Calculated properties

Rb3Cl2Br (P-3m1) | PET-OMat-S (machine-learned potential) | Hill shear modulus 7.02 GPa | VRH-averaged elastic modulus E 18.24 GPa | elastic tensor component C11 25.07 GPa | elastic tensor component C12 9.25 GPa | elastic tensor component C13 12.87 GPa | elastic tensor component C33 17.35 GPa
MgCd5S6 (P31m), ε_[0001] = +3%, uniaxial | PBEsol | theoretical minimum direct band gap 1.300 eV
ordered Sc0.5In0.5N (P3m1), (0001) in-plane biaxial strain of +1.5%, no out-of-plane cell relaxation | PBEsol | ΔE vs. the undeformed cell 6.657 meV/atom | ⟨σ_∥⟩ (tension positive) 4.891 GPa
ordered Al0.2Sc0.8N (R-3m) | PBE | lowest Γ-point phonon frequency excluding acoustic modes (imaginary reported as negative) 121.3 cm^-1
GeSc2Te4 (I-4m2) | B3PW91 | theoretical minimum direct band gap 1.118 eV
Rh5CoAl6 (Cmmm) | PET-OMat-S (machine-learned potential) | ΔE_f -1.0 eV per atom
CuGaCr4S8 (F-43m) | LDA | magnetic moment per atom 0.8 μB/atom
SnGeTe2 (R-3m), -0.8% biaxial strain in the (0001) plane | PET-OMat-S (machine-learned potential) | ΔE vs. the undeformed cell 0.233 meV/atom | ⟨σ_∥⟩ (tension positive) -0.267 GPa
cubic strontium chloride | PBEsol | bulk modulus K 39 GPa; vs experiment: bulk modulus 36.2 GPa
Mg2Zn3O5 (R-3m), +1% uniaxial strain along [11-20] | PBE | V/N 10 A^3/atom
LuCu2InO4 (P-3m1) | r2SCAN+D3(BJ) | elastic tensor component C33 342.9 GPa | elastic tensor component C44 15.50 GPa | Poisson's ratio (Voigt–Reuss–Hill average) 0.375 | polycrystalline longitudinal sound velocity 5.173 km/s | polycrystalline shear wave velocity 2.313 km/s | Θ_D (elastic) 322.7 K
ordered GeS0.5Se0.5, nanosheet | r2SCAN (remark: doubtful: it relaxed to a cell whose proportions differ from the given one's by over 8%) | ionization energy 5.3 eV